Simulation summary

| crystal | system | method | remark | ⁷³Ge isotropic HF parameter a [MHz] | b(⁷³Ge) (hyperfine tensor with A∥ = a + 2b) [MHz] |
|---|---|---|---|---|---|
| rutile germanium(IV) oxide | pair made of As at the Ge position and As at the Ge position, charge +1, spin 1/2, about C2v symmetry, nucleus: Ge with 6 O at 1.86 to 1.91 Å, 3.44 Å from the atom with the most spin, mean of 2 alike | HSE06 | this charge is never the stable one; the isotropic part lacks core polarization | -17.2 | -0.31 |
| germanium | pair made of N at a substitutional site and C at a substitutional site, at the measured lattice, charge 0, spin 1/2, about C3v symmetry, nucleus: Ge with 1 C at 1.99 Å and 3 Ge at 2.47 to 2.50 Å, 1.99 Å from the atom with the most spin, mean of 3 alike | PBEsol on HSE06 geometries | the isotropic part lacks core polarization | 5.41 | -0.05 |